Simulation summary

Task: estimate the PET-MAD-S 1.6+D3(BJ) (machine-learned potential) result for C6F4Cl2 (space group P21/c) (remark: without LO-TO splitting).
Answer: highest zone-center phonon frequency 1584 cm⁻¹

Task: estimate the MACE-MPA-0 (machine-learned potential) result for CaNiO3 (space group Pm-3m) (remark: without LO-TO splitting).
Answer: highest zone-center phonon frequency 489 cm⁻¹

Task: estimate the PBEsol result for the Fe-Ni-Al compound FeNiAl2 (space group P4/mmm) (remark: without LO-TO splitting).
Answer: highest zone-center phonon frequency 393 cm⁻¹

Q: What does MACE-MPA-0 (machine-learned potential) give for Pd3IrTe6 (palladium iridium telluride) (space group Cm) (remark: without LO-TO splitting)?
A: The highest zone-center phonon frequency is 162 cm⁻¹.

Task: estimate the MACE-MPA-0 (machine-learned potential) result for the Ni-Cu-Sn compound Ni2CuSn4 (space group R-3m) (remark: without LO-TO splitting).
Answer: highest zone-center phonon frequency 191 cm⁻¹

Q: What does PET-MAD-S 1.6 (machine-learned potential) give for Au2GeSe3 (space group Cmc21) (remark: doubtful: it relaxed to a cell whose proportions differ from the given one's by over 8%; without LO-TO splitting)?
A: The highest zone-center phonon frequency is 278 cm⁻¹.

Q: What does PET-OMat-S (machine-learned potential) give for Sc7Pd2Te2 (scandium palladium telluride) (space group Imm2) (remark: without LO-TO splitting)?
A: The highest zone-center phonon frequency is 245 cm⁻¹.

Task: estimate the MACE-MPA-0 (machine-learned potential) result for the Mn-In compound Mn5In (space group Cmmm) (remark: without LO-TO splitting).
Answer: highest zone-center phonon frequency 242 cm⁻¹

Q: What does MACE-MPA-0 (machine-learned potential) give for NiCo2 (space group Fd-3m) (remark: without LO-TO splitting)?
A: The highest zone-center phonon frequency is 414 cm⁻¹.

Task: estimate the PBEsol result for the Y-Pd-Au compound YPdAu4 (space group F-43m) (remark: without LO-TO splitting).
Answer: highest zone-center phonon frequency 247 cm⁻¹

Q: What does PET-OMat-S (machine-learned potential) give for CsNa2P (cesium sodium phosphide) (space group Fm-3m) (remark: without LO-TO splitting)?
A: The highest zone-center phonon frequency is 139 cm⁻¹.

Q: What does MACE-MPA-0 (machine-learned potential) give for Cd2GeSe4 (space group I-4) (remark: without LO-TO splitting)?
A: The highest zone-center phonon frequency is 235 cm⁻¹.